First-principles data

monoclinic ordered CdS0.75Te0.125Se0.125 in Pm, #6 by PBEsol -> computed minimum vertical band gap 0.854 eV
trigonal SrCdSbH in P3m1, #156, in the SrZnSbH lattice by HSE06 -> computed minimum vertical band gap 2.547 eV
triclinic Ag2LiInBr2Cl4 in P1, #1 by vdW-DF3-opt1 -> computed minimum vertical band gap 1.510 eV
trigonal Sc2InN3 in P-3m1, #164, under biaxial strain of -3.6% in the (0001) plane, other dimensions fixed by LDA -> computed minimum vertical band gap 1.753 eV
tetragonal LiLa2CuO2S2 in P-4m2, #115, +1.6% (100) biaxial strain by HISS -> computed minimum vertical band gap 3.699 eV
zinc-blende BeSe in F-43m, -1.6% biaxial strain in the (110) plane by HSE06 -> computed minimum vertical band gap 5.412 eV; vs observed: unstrained BeSe (zincblende, F-43m): smallest direct gap 5.5 eV (direct gap at zone centre)
rhombohedral Pb2TeBr2 in R-3m, #166, in the Pb2SeBr2 lattice by HSE06 -> computed minimum vertical band gap 2.315 eV
ZrSnSSe3 in P3m1, at 1.5 GPa by RS-DDH -> computed minimum vertical band gap 1.603 eV